First-principles data

Task: estimate the rev-vdW-DF2 result for K2Pb2PSb in No. 156.
Answer: volume 35.6 Å³/atom

Q: What does DFT-PBEsol give for intermetallic Fe2Co3Pd3 in No. 115?
A: The magnetic moment is 1.48 μB/atom.

Task: estimate the DFT (r2SCAN) result for the silver cobalt oxide AgCoO2 in No. 166.
Answer: formation energy -0.91 eV/atom

Q: What does DFT-PBEsol give for the magnesium scandium aluminum oxide MgScAlO4 in No. 160 (+0.5% equibiaxial strain in (0001))?
A: The calculated band gap is 4.16 eV.